Relaxed structures from a DFT study of Mn on Ga's site at the threading edge (a-type) dislocation in GaN (P63mc)

They can include metastable forms and reference structures, such as a clean host or a free molecule. Learned potentials proposed many of the starting structures, and made any amorphous part.

The defect in the dipole's cell (Ga339MnN340, charge -1, net moment 5 μB), relaxed in r2SCAN:
680
Lattice="27.1075 0 -0.0001 1.6682 27.6389 -0.0003 0 0 10.3674" pbc="T T T"
Ga 19.463 0.187 -0.001
Ga 22.821 0.218 0
Ga 16.092 0.306 0.004
Ga 26.222 0.369 0
Ga 2.526 0.548 0.001
Ga 12.694 0.502 0.002
Ga 5.928 0.696 0.001
Ga 9.296 0.681 0.001
Ga 17.828 2.941 -0.001
Ga 21.143 2.902 -0.001
Ga 14.48 3.077 0
Ga 11.077 3.284 -0.001
Ga 7.618 3.462 0.001
Ga 18.03 8.428 -0.001
Ga 14.94 8.561 0
Ga 7.625 17.421 -0.001
Ga 10.713 17.38 0
Ga 23.945 19.668 0.003
Ga 12.335 20.109 0
Ga 6.044 20.164 -0.001
Ga 9.197 20.176 0
Ga 24.788 22.512 0.012
Ga 10.873 22.888 -0.001
Ga 19.414 25.149 0.003
Ga 22.8 25.089 0
Ga 26.267 25.269 -0.001
Ga 15.979 25.366 0
Ga 2.57 25.453 -0.001
Ga 12.6 25.549 -0.001
Ga 5.937 25.589 -0.001
Ga 9.267 25.626 0
Ga 21.2 19.249 0.105
N 18.028 8.435 1.948
N 21.159 8.382 1.948
N 24.296 8.421 1.947
N 14.935 8.576 1.947
N 27.405 8.555 1.946
N 3.326 8.777 1.938
N 11.919 8.792 1.939
N 6.145 9.18 1.889
N 9.104 9.186 1.889
N 19.633 11.184 1.938
N 22.7 11.169 1.938
N 16.596 11.322 1.941
N 25.749 11.284 1.938
N 1.638 11.51 1.938
N 13.607 11.541 1.94
N 4.572 11.811 1.923
N 10.677 11.825 1.924
N 7.624 11.938 1.919
N 21.17 13.924 1.925
N 24.195 13.999 1.927
N 18.158 14.053 1.931
N 27.17 14.249 1.935
N 15.187 14.299 1.939
N 3.037 14.503 1.934
N 12.212 14.529 1.935
N 6.083 14.65 1.933
N 9.167 14.658 1.933
N 19.694 16.741 1.914
N 22.672 16.675 1.903
N 25.602 16.979 1.929
N 16.761 17.052 1.936
N 1.481 17.221 1.936
N 13.767 17.262 1.939
N 4.531 17.373 1.939
N 7.625 17.429 1.94
N 10.717 17.392 1.941
N 21.216 19.465 1.912
N 23.951 19.712 1.92
N 18.43 19.789 1.93
N 26.931 19.928 1.93
N 15.419 19.983 1.938
N 2.908 20.077 1.941
N 12.331 20.113 1.945
N 6.045 20.163 1.945
N 9.196 20.176 1.946
N 19.466 0.166 1.969
N 22.822 0.19 1.969
N 16.093 0.278 1.97
N 26.224 0.336 1.964
N 2.526 0.515 1.965
N 12.693 0.474 1.968
N 5.927 0.675 1.97
N 9.295 0.661 1.971
N 17.828 2.923 1.964
N 21.142 2.885 1.963
N 24.47 2.938 1.963
N 0.737 3.075 1.963
N 14.479 3.053 1.966
N 4.154 3.266 1.968
N 11.076 3.254 1.97
N 7.617 3.453 1.983
N 19.522 5.628 1.958
N 22.779 5.627 1.957
N 16.258 5.707 1.96
N 26.058 5.705 1.959
N 2.277 5.863 1.963
N 12.952 5.866 1.964
N 5.693 6.136 1.974
N 9.545 6.14 1.975
N 24.762 22.487 1.963
N 17.507 22.564 1.966
N 28.144 22.69 1.954
N 4.341 22.832 1.953
N 14.151 22.764 1.958
N 7.611 22.897 1.955
N 10.872 22.875 1.956
N 19.399 25.123 1.978
N 22.83 25.063 1.98
N 26.276 25.237 1.964
N 15.972 25.341 1.965
N 2.572 25.422 1.96
N 12.597 25.528 1.963
N 5.937 25.566 1.961
N 9.266 25.607 1.963
N 21.102 22.292 2.076
Ga 19.197 21.536 2.544
Ga 19.477 2.013 2.593
Ga 22.811 2.034 2.593
Ga 16.13 2.121 2.593
Ga 26.183 2.17 2.593
Ga 12.742 2.316 2.596
Ga 2.48 2.351 2.595
Ga 5.913 2.532 2.599
Ga 9.319 2.519 2.599
Ga 21.148 4.725 2.592
Ga 17.872 4.763 2.592
Ga 24.434 4.776 2.592
Ga 0.649 4.907 2.593
Ga 14.569 4.89 2.593
Ga 4.042 5.101 2.597
Ga 11.191 5.092 2.598
Ga 7.62 5.316 2.636
Ga 16.433 7.545 2.594
Ga 19.577 7.467 2.593
Ga 22.739 7.465 2.592
Ga 25.895 7.541 2.593
Ga 1.903 7.684 2.594
Ga 13.336 7.69 2.595
Ga 4.92 7.896 2.594
Ga 10.328 7.902 2.595
Ga 21.163 10.215 2.591
Ga 18.076 10.271 2.592
Ga 24.256 10.256 2.591
Ga 15.033 10.418 2.592
Ga 27.317 10.393 2.591
Ga 3.209 10.617 2.588
Ga 12.042 10.634 2.589
Ga 6.126 10.971 2.588
Ga 9.126 10.976 2.588
Ga 19.632 13.009 2.587
Ga 22.701 12.993 2.586
Ga 25.748 13.115 2.587
Ga 16.606 13.159 2.589
Ga 1.626 13.353 2.586
Ga 13.628 13.387 2.588
Ga 4.596 13.624 2.59
Ga 10.658 13.638 2.59
Ga 7.627 13.737 2.59
Ga 21.167 15.734 2.578
Ga 24.213 15.817 2.578
Ga 18.148 15.879 2.582
Ga 15.201 16.148 2.586
Ga 27.166 16.093 2.583
Ga 3.045 16.332 2.588
Ga 12.209 16.359 2.59
Ga 6.09 16.469 2.59
Ga 9.163 16.477 2.591
Ga 22.646 18.479 2.555
Ga 19.739 18.56 2.566
Ga 25.509 18.827 2.576
Ga 16.864 18.906 2.585
Ga 1.405 19.058 2.585
Ga 13.842 19.1 2.588
Ga 4.496 19.203 2.588
Ga 10.75 19.222 2.59
Ga 7.624 19.258 2.59
Ga 23.08 21.425 2.601
Ga 26.521 21.728 2.574
Ga 15.77 21.798 2.572
Ga 2.726 21.901 2.582
Ga 12.483 21.942 2.585
Ga 5.991 21.993 2.586
Ga 9.236 22.008 2.587
Ga 21.102 24.149 2.587
Ga 24.592 24.31 2.586
Ga 17.639 24.393 2.582
Ga 28.019 24.514 2.585
Ga 14.246 24.597 2.587
Ga 4.284 24.664 2.587
Ga 7.609 24.733 2.589
Ga 10.915 24.711 2.589
Ga 22.81 26.918 2.594
Ga 19.43 26.977 2.586
Ga 26.219 27.071 2.591
Ga 16.025 27.179 2.591
Ga 2.524 27.253 2.591
Ga 5.921 27.408 2.592
Ga 12.63 27.371 2.592
Ga 9.276 27.453 2.593
Ga 7.626 8.454 2.718
N 24.433 4.795 4.55
N 16.441 7.542 4.539
N 19.579 7.468 4.54
N 22.738 7.467 4.54
N 25.889 7.54 4.538
N 1.885 7.675 4.533
N 13.356 7.679 4.534
N 4.887 7.871 4.523
N 10.364 7.875 4.524
N 7.628 8.159 4.511
N 21.162 10.206 4.533
N 24.261 10.244 4.533
N 18.071 10.259 4.534
N 15.026 10.399 4.534
N 27.325 10.374 4.532
N 3.22 10.596 4.528
N 12.034 10.613 4.529
N 6.143 10.927 4.506
N 9.112 10.933 4.506
N 19.624 12.991 4.524
N 22.707 12.976 4.523
N 16.591 13.137 4.528
N 25.766 13.091 4.525
N 1.648 13.326 4.528
N 13.612 13.362 4.531
N 4.614 13.598 4.522
N 10.643 13.613 4.523
N 7.628 13.715 4.519
N 21.165 15.709 4.508
N 24.233 15.785 4.509
N 18.133 15.855 4.516
N 15.188 16.12 4.53
N 27.189 16.058 4.523
N 3.062 16.309 4.528
N 12.197 16.337 4.531
N 6.098 16.453 4.529
N 9.159 16.461 4.53
N 22.677 18.422 4.468
N 19.721 18.527 4.487
N 25.541 18.773 4.51
N 16.859 18.876 4.527
N 1.419 19.037 4.531
N 13.836 19.081 4.535
N 4.503 19.193 4.535
N 10.747 19.212 4.537
N 7.625 19.251 4.537
N 23.277 21.389 4.544
N 19.06 21.564 4.54
N 26.562 21.734 4.542
N 15.736 21.802 4.542
N 2.737 21.909 4.543
N 12.474 21.947 4.546
N 5.994 22.001 4.545
N 9.234 22.014 4.546
N 19.477 2.043 4.558
N 22.814 2.061 4.557
N 16.124 2.161 4.557
N 26.185 2.204 4.554
N 2.482 2.387 4.559
N 12.736 2.351 4.56
N 9.314 2.545 4.569
N 5.914 2.557 4.568
N 21.15 4.743 4.55
N 17.874 4.782 4.551
N 0.644 4.931 4.551
N 14.572 4.914 4.553
N 4.038 5.128 4.56
N 11.193 5.119 4.562
N 7.618 5.329 4.594
N 21.052 24.244 4.58
N 24.598 24.347 4.56
N 17.612 24.442 4.556
N 28.025 24.548 4.551
N 14.234 24.625 4.553
N 4.287 24.689 4.551
N 10.911 24.731 4.552
N 7.609 24.752 4.552
N 22.808 26.946 4.568
N 19.415 27.041 4.556
N 26.223 27.108 4.557
N 16.013 27.222 4.558
N 2.528 27.291 4.555
N 5.925 27.437 4.558
N 12.622 27.402 4.559
N 9.275 27.478 4.559
Ga 23.955 19.678 5.132
Ga 24.768 22.486 5.139
Ga 19.462 0.189 5.188
Ga 22.817 0.209 5.184
Ga 16.085 0.316 5.186
Ga 26.22 0.366 5.184
Ga 2.525 0.548 5.184
Ga 12.691 0.506 5.185
Ga 5.927 0.696 5.184
Ga 9.295 0.682 5.184
Ga 17.828 2.942 5.184
Ga 21.142 2.902 5.183
Ga 24.468 2.958 5.182
Ga 0.734 3.103 5.182
Ga 14.479 3.08 5.183
Ga 4.154 3.299 5.182
Ga 11.076 3.285 5.183
Ga 7.618 3.462 5.184
Ga 19.524 5.635 5.181
Ga 22.777 5.636 5.181
Ga 16.264 5.715 5.18
Ga 26.052 5.715 5.179
Ga 2.269 5.874 5.174
Ga 12.96 5.876 5.175
Ga 5.695 6.161 5.171
Ga 9.544 6.165 5.171
Ga 18.03 8.428 5.183
Ga 21.159 8.378 5.182
Ga 24.295 8.416 5.182
Ga 27.401 8.542 5.182
Ga 14.941 8.562 5.183
Ga 3.318 8.756 5.181
Ga 11.929 8.77 5.182
Ga 6.177 9.124 5.16
Ga 9.075 9.129 5.16
Ga 19.629 11.173 5.182
Ga 22.702 11.159 5.181
Ga 16.589 11.307 5.182
Ga 25.758 11.268 5.181
Ga 1.649 11.488 5.179
Ga 13.599 11.519 5.18
Ga 4.593 11.784 5.176
Ga 10.659 11.798 5.176
Ga 7.626 11.914 5.175
Ga 21.168 13.912 5.179
Ga 18.147 14.039 5.18
Ga 24.208 13.982 5.179
Ga 27.188 14.225 5.176
Ga 15.174 14.278 5.179
Ga 3.055 14.481 5.179
Ga 12.197 14.508 5.181
Ga 6.091 14.635 5.18
Ga 9.162 14.643 5.181
Ga 22.683 16.65 5.174
Ga 19.688 16.723 5.178
Ga 16.755 17.036 5.177
Ga 25.617 16.953 5.169
Ga 1.491 17.201 5.178
Ga 13.762 17.243 5.182
Ga 4.538 17.362 5.182
Ga 7.626 17.421 5.183
Ga 10.714 17.38 5.183
Ga 18.45 19.772 5.184
Ga 26.921 19.913 5.174
Ga 15.433 19.972 5.184
Ga 2.904 20.074 5.18
Ga 12.338 20.109 5.184
Ga 6.045 20.164 5.182
Ga 9.199 20.175 5.183
Ga 17.448 22.6 5.182
Ga 28.146 22.709 5.168
Ga 4.34 22.849 5.179
Ga 14.147 22.781 5.179
Ga 7.612 22.91 5.181
Ga 10.874 22.887 5.181
Ga 22.811 25.068 5.199
Ga 19.36 25.199 5.2
Ga 26.264 25.263 5.183
Ga 15.965 25.376 5.186
Ga 2.569 25.452 5.182
Ga 5.937 25.589 5.182
Ga 9.267 25.626 5.183
Ga 12.597 25.55 5.183
Ga 21.237 19.243 5.297
Ga 20.679 22.473 5.309
N 26.224 0.336 7.147
N 2.526 0.516 7.148
N 17.828 2.925 7.148
N 21.143 2.885 7.146
N 24.469 2.936 7.146
N 0.736 3.075 7.147
N 14.474 3.06 7.149
N 19.523 5.628 7.141
N 22.779 5.627 7.141
N 16.258 5.709 7.144
N 26.057 5.704 7.142
N 2.276 5.863 7.146
N 12.95 5.869 7.148
N 18.028 8.437 7.132
N 21.159 8.382 7.131
N 24.296 8.421 7.131
N 14.935 8.578 7.131
N 27.405 8.554 7.129
N 3.326 8.776 7.121
N 11.919 8.793 7.122
N 6.145 9.179 7.073
N 9.104 9.186 7.073
N 19.634 11.186 7.122
N 22.699 11.17 7.121
N 16.597 11.324 7.124
N 25.749 11.283 7.122
N 1.64 11.506 7.121
N 13.607 11.541 7.123
N 4.572 11.81 7.107
N 10.676 11.825 7.108
N 7.625 11.938 7.103
N 21.17 13.929 7.109
N 24.196 13.999 7.111
N 18.16 14.059 7.115
N 27.175 14.239 7.117
N 15.186 14.298 7.122
N 3.038 14.501 7.117
N 12.212 14.528 7.119
N 6.083 14.649 7.116
N 9.167 14.657 7.117
N 22.675 16.681 7.091
N 19.697 16.76 7.099
N 25.616 16.956 7.108
N 16.758 17.051 7.117
N 1.486 17.216 7.119
N 13.765 17.26 7.123
N 4.534 17.372 7.122
N 7.625 17.429 7.124
N 10.716 17.391 7.124
N 21.231 19.504 7.095
N 24.011 19.633 7.071
N 18.408 19.795 7.106
N 26.951 19.921 7.116
N 15.407 19.985 7.123
N 2.918 20.078 7.124
N 12.326 20.113 7.128
N 6.048 20.163 7.128
N 9.196 20.176 7.13
N 24.86 22.498 7.118
N 17.413 22.588 7.137
N 28.177 22.699 7.129
N 4.35 22.834 7.135
N 14.125 22.771 7.137
N 7.612 22.898 7.138
N 10.865 22.877 7.138
N 26.278 25.236 7.148
N 2.576 25.425 7.143
N 15.951 25.357 7.148
N 12.59 25.532 7.147
N 5.937 25.568 7.145
N 9.264 25.609 7.147
N 19.461 0.167 7.155
N 22.818 0.184 7.151
N 16.079 0.299 7.151
N 12.687 0.481 7.151
N 5.926 0.676 7.154
N 9.292 0.664 7.155
N 4.154 3.267 7.152
N 11.074 3.257 7.154
N 7.617 3.454 7.166
N 5.693 6.136 7.158
N 9.544 6.141 7.159
N 20.706 22.421 7.178
N 22.818 25.039 7.163
N 19.34 25.186 7.158
Ga 22.64 18.487 7.743
Ga 19.747 18.594 7.745
Ga 19.478 2.015 7.778
Ga 22.81 2.031 7.777
Ga 16.123 2.134 7.78
Ga 26.182 2.17 7.777
Ga 12.738 2.321 7.78
Ga 2.48 2.352 7.779
Ga 5.912 2.532 7.782
Ga 9.317 2.521 7.783
Ga 21.149 4.725 7.776
Ga 17.872 4.765 7.776
Ga 24.433 4.775 7.775
Ga 0.649 4.907 7.776
Ga 14.566 4.895 7.777
Ga 4.042 5.101 7.781
Ga 11.189 5.094 7.782
Ga 7.619 5.317 7.819
Ga 16.433 7.547 7.778
Ga 19.577 7.467 7.777
Ga 22.739 7.465 7.776
Ga 25.895 7.54 7.777
Ga 1.903 7.684 7.778
Ga 13.336 7.692 7.779
Ga 4.921 7.896 7.778
Ga 10.328 7.902 7.778
Ga 21.162 10.216 7.775
Ga 18.076 10.273 7.776
Ga 24.256 10.256 7.775
Ga 15.033 10.419 7.776
Ga 27.317 10.392 7.775
Ga 3.21 10.615 7.772
Ga 12.042 10.635 7.773
Ga 6.127 10.97 7.772
Ga 9.126 10.976 7.772
Ga 19.633 13.012 7.771
Ga 22.7 12.994 7.77
Ga 25.749 13.113 7.771
Ga 16.607 13.161 7.772
Ga 1.63 13.348 7.77
Ga 13.628 13.387 7.771
Ga 4.597 13.623 7.773
Ga 10.658 13.638 7.774
Ga 7.628 13.737 7.774
Ga 21.165 15.741 7.761
Ga 24.213 15.815 7.764
Ga 18.152 15.888 7.765
Ga 15.2 16.146 7.77
Ga 27.177 16.077 7.768
Ga 3.05 16.329 7.772
Ga 12.208 16.357 7.774
Ga 6.092 16.468 7.774
Ga 9.163 16.477 7.775
Ga 25.559 18.779 7.766
Ga 16.853 18.902 7.769
Ga 1.424 19.052 7.77
Ga 13.834 19.098 7.773
Ga 4.503 19.201 7.772
Ga 10.747 19.221 7.774
Ga 7.625 19.257 7.773
Ga 23.524 21.307 7.836
Ga 19.032 21.568 7.784
Ga 26.604 21.729 7.762
Ga 15.725 21.804 7.769
Ga 2.746 21.902 7.767
Ga 12.47 21.943 7.77
Ga 5.996 21.994 7.77
Ga 9.233 22.008 7.771
Ga 21.025 24.201 7.808
Ga 24.598 24.314 7.775
Ga 17.609 24.411 7.774
Ga 28.027 24.52 7.77
Ga 14.235 24.602 7.772
Ga 4.286 24.666 7.771
Ga 7.608 24.734 7.773
Ga 10.911 24.713 7.773
Ga 22.805 26.91 7.779
Ga 19.408 27.009 7.788
Ga 26.219 27.071 7.775
Ga 16.017 27.19 7.778
Ga 2.525 27.255 7.775
Ga 5.922 27.409 7.776
Ga 12.627 27.375 7.776
Ga 9.275 27.455 7.776
Ga 7.626 8.453 7.902
N 19.477 2.045 9.742
N 22.818 2.069 9.74
N 16.124 2.157 9.743
N 26.187 2.206 9.738
N 12.736 2.35 9.745
N 2.483 2.387 9.742
N 21.15 4.744 9.734
N 17.874 4.782 9.735
N 24.434 4.798 9.733
N 0.645 4.932 9.735
N 14.572 4.912 9.737
N 4.038 5.128 9.744
N 11.193 5.118 9.746
N 16.441 7.542 9.723
N 19.579 7.468 9.724
N 22.738 7.468 9.723
N 25.889 7.541 9.721
N 1.885 7.676 9.717
N 13.355 7.678 9.718
N 4.887 7.871 9.707
N 10.364 7.874 9.707
N 7.627 8.159 9.694
N 21.162 10.206 9.717
N 24.261 10.245 9.716
N 18.071 10.258 9.717
N 15.025 10.398 9.717
N 27.325 10.375 9.715
N 3.22 10.596 9.712
N 12.033 10.612 9.713
N 6.142 10.927 9.69
N 9.112 10.933 9.69
N 19.624 12.99 9.708
N 22.707 12.977 9.707
N 16.589 13.133 9.711
N 25.765 13.094 9.709
N 1.647 13.327 9.712
N 13.61 13.359 9.714
N 4.614 13.598 9.706
N 10.642 13.612 9.707
N 7.628 13.715 9.702
N 21.164 15.708 9.69
N 18.127 15.848 9.699
N 24.229 15.791 9.694
N 15.182 16.113 9.714
N 27.186 16.06 9.709
N 3.061 16.31 9.712
N 12.194 16.336 9.715
N 6.097 16.453 9.713
N 9.158 16.461 9.714
N 22.665 18.44 9.656
N 19.7 18.511 9.663
N 25.531 18.778 9.701
N 16.838 18.856 9.71
N 1.417 19.037 9.715
N 13.828 19.079 9.72
N 4.501 19.193 9.72
N 10.744 19.212 9.721
N 7.623 19.251 9.721
N 23.306 21.406 9.714
N 18.997 21.512 9.736
N 26.566 21.739 9.729
N 15.726 21.803 9.738
N 2.738 21.91 9.729
N 12.47 21.948 9.732
N 5.994 22.002 9.729
N 9.233 22.014 9.73
N 17.623 24.433 9.744
N 24.603 24.353 9.741
N 28.027 24.548 9.735
N 14.236 24.624 9.738
N 4.288 24.689 9.735
N 10.911 24.731 9.737
N 7.609 24.753 9.736
N 22.823 26.97 9.747
N 26.227 27.113 9.74
N 16.015 27.219 9.744
N 2.53 27.291 9.739
N 5.925 27.437 9.742
N 12.623 27.401 9.744
N 9.275 27.478 9.743
N 9.314 2.545 9.753
N 5.914 2.557 9.752
N 7.618 5.328 9.778
N 21.093 24.288 9.752
N 19.415 27.033 9.755
Ga 6.177 9.124 10.344
Ga 9.075 9.129 10.344
Mn 21.064 22.239 10.325
Ga 24.47 2.962 10.366
Ga 0.735 3.105 10.366
Ga 4.154 3.299 10.366
Ga 19.524 5.635 10.365
Ga 22.778 5.636 10.364
Ga 16.264 5.715 10.363
Ga 26.053 5.717 10.362
Ga 2.269 5.875 10.358
Ga 12.96 5.874 10.359
Ga 5.696 6.161 10.355
Ga 9.544 6.164 10.355
Ga 21.159 8.378 10.366
Ga 24.295 8.417 10.366
Ga 27.401 8.543 10.366
Ga 3.318 8.757 10.365
Ga 11.929 8.769 10.366
Ga 19.629 11.173 10.366
Ga 22.702 11.16 10.365
Ga 16.588 11.305 10.366
Ga 25.757 11.27 10.365
Ga 1.649 11.488 10.363
Ga 13.598 11.518 10.364
Ga 4.592 11.784 10.36
Ga 10.658 11.797 10.36
Ga 7.626 11.914 10.358
Ga 21.168 13.912 10.362
Ga 18.145 14.035 10.363
Ga 24.206 13.985 10.362
Ga 27.187 14.226 10.362
Ga 15.171 14.274 10.363
Ga 3.054 14.482 10.363
Ga 12.197 14.507 10.365
Ga 6.091 14.635 10.364
Ga 9.161 14.643 10.364
Ga 19.682 16.717 10.357
Ga 22.677 16.659 10.354
Ga 16.748 17.028 10.362
Ga 25.614 16.955 10.36
Ga 1.49 17.202 10.363
Ga 13.76 17.242 10.365
Ga 4.537 17.362 10.366
Ga 18.425 19.766 10.358
Ga 26.919 19.914 10.361
Ga 15.427 19.972 10.363
Ga 2.903 20.074 10.366
Ga 17.489 22.579 10.366
Ga 28.149 22.712 10.365
Ga 4.341 22.849 10.365
Ga 14.148 22.78 10.366
Ga 7.612 22.91 10.366
